DFT results

compound, space group, theory, result
Mo3RbTe3, P63/m, DFT-r2SCAN, formation energy -0.60 eV per atom
IrPSb, Pc, DFT-r2SCAN, volume 18.6 Å³ per atom